Computed values

When the reaction P=O + H2 → P(H)-OH of one molecule with one P=O bond in PSG with a 1:8 P:Si atomic ratio (modeled as Si32P4O74) (at one 1.46 Å bond picked for a low transition state, with the attacked P bonded to 4 O, and the double bond's O to 1 P, with the molecule beside it, before it reacts) is calculated with r²SCAN+rVV10 (remark: the glass is a bond-switching model), the Bader atomic charge Q of the attacked phosphorus centre is 3.77 e, the double-bond O Bader charge is -1.48 e, the Bader charge on the attacking H atom of the molecule is 0.07 e and the Bader charge of the transferred hydrogen is -0.07 e.